Simulation summary

With PBEsol, we obtain for Ni6PdCo3 in P21/m, monoclinic (remark: without LO-TO splitting) a top optical phonon of 294 cm-1.

Calculations on Nb4Ru5Zn in P4/mmm with MACE-MPA-0 (machine-learned potential) (remark: without LO-TO splitting) yield a top optical phonon of 233 cm-1.

Calculations on Ag3AuPt2 in P-3m1, trigonal with PET-OMat-S (machine-learned potential) (remark: without LO-TO splitting) yield a top optical phonon of 182 cm-1.

With PBEsol, we obtain for In5P3Sb2 in C2, monoclinic (remark: without LO-TO splitting) a top optical phonon of 317 cm-1.

With PBEsol, we obtain for Ca3Pd2Au in P4/mmm (remark: without LO-TO splitting) a top optical phonon of 232 cm-1.

Calculations on V2MnS6 in C2/m, monoclinic with rVV10 (remark: without LO-TO splitting) yield a top optical phonon of 428 cm-1.

With SevenNet-l3i5 (machine-learned potential), we obtain for GaNiPdSc in F-43m, cubic (remark: without LO-TO splitting) a top optical phonon of 199 cm-1.

Calculations on AlAg6 in C2/m, monoclinic with EAM (force field) (remark: without LO-TO splitting) yield a top optical phonon of 228 cm-1.

With r2SCAN, we obtain for Fe5CoPt4 in Pmmm (remark: without LO-TO splitting) a top optical phonon of 248 cm-1.

With PBEsol, we obtain for SnFeRuZr in F-43m, cubic (remark: without LO-TO splitting) a top optical phonon of 225 cm-1.

Calculations on TlAsTe2 in R3m with PBEsol (remark: without LO-TO splitting) yield a top optical phonon of 173 cm-1.

With r2SCAN, we obtain for Sr4Cu2Al3 in C2/m (remark: without LO-TO splitting) a top optical phonon of 306 cm-1.

With MEAM (force field), we obtain for Co5V in Cmmm, orthorhombic (remark: without LO-TO splitting) a top optical phonon of 235 cm-1.

Calculations on BaAg2Al in R-3m with PBEsol (remark: without LO-TO splitting) yield a top optical phonon of 260 cm-1.

Calculations on CuRu3Ta2Ti2 in R3m, rhombohedral with MACE-MPA-0 (machine-learned potential) (remark: without LO-TO splitting) yield a top optical phonon of 239 cm-1.

Calculations on NiMoTi2 in P4/mmm, tetragonal with PBEsol (remark: without LO-TO splitting) yield a top optical phonon of 309 cm-1.

With MACE-MPA-0 (machine-learned potential), we obtain for Sc6N5 in C2/m, monoclinic (remark: without LO-TO splitting) a top optical phonon of 562 cm-1.

Calculations on ZnLaSi in P63/mmc, hexagonal with SevenNet-l3i5 (machine-learned potential) (remark: without LO-TO splitting) yield a top optical phonon of 263 cm-1.

With PBEsol, we obtain for Ni3Pd in C2/m, monoclinic (remark: without LO-TO splitting) a top optical phonon of 290 cm-1.

Calculations on Rh4Pt in I4/m with PET-OMat-S (machine-learned potential) (remark: without LO-TO splitting) yield a top optical phonon of 195 cm-1.

Calculations on Mn2Fe2Co in Fmmm with PET-OMat-S (machine-learned potential) (remark: without LO-TO splitting) yield a top optical phonon of 297 cm-1.

With PBEsol, we obtain for Ba2CN2Br2 in C2/m, monoclinic (remark: without LO-TO splitting) a top optical phonon of 1987 cm-1.

With PBEsol, we obtain for TiHf4N4 in I4/m, tetragonal (remark: without LO-TO splitting) a top optical phonon of 614 cm-1.

Calculations on Ir2Cu3Al3 in P3m1 with PBEsol (remark: without LO-TO splitting) yield a top optical phonon of 400 cm-1.